Compound	Space group	System	Theory	Remark	Electronic density of states near the Fermi level (within about 0.2 eV) [states/eV per atom]
ordered Sr₀.₂₅Ca₀.₇₅Cu (112̄0)	#156	slab thickness = 4.2 Å	HSE06	doubtful	0.409